DFT results

C₅H₃AgN₆ [P2₁/c]
functional: r²SCAN+rVV10
electron mass (along a): 2.2 m_e
electron mass (normal to the ab plane): 3.9 m_e

MgNa₂SiO₄ [Pc]
functional: DFT (r2SCAN)
electron mass (along b): 0.45 m_e
electron mass (at 15° from the normal to the ab plane): 0.46 m_e
electron mass (at 15° from a): 0.47 m_e